Simulation summary

Formula	Space group	Case	Method	Remark	RPBE dissociative adsorption energy of H2O (adjacent fragments) [eV]
Pt4Cu3Ge	I4/mmm	(114) surface plane	RPBE	on (114), O next to Ge, H to Cu and Pt	0.14
YPt2Zn9	I41/amd	(110) surface plane	RPBE	on (110), O next to Y, H to Pt	-1.05
rocksalt ZrN	-	(100) surface plane	RPBE	on (100), O next to Zr, H to N	-0.40
Ti2GaGe3	Amm2	(001) surface	RPBE	on the second side of (001), O next to Ti, H to Ge	0.29
Ti3WC4	R-3m	(01-18) surface plane	RPBE	on (01−18), O next to Ti, H to C	-0.35
ScZrN2	P4/mmm	(110) surface plane	RPBE	on (110), O next to Zr, H to N	-0.56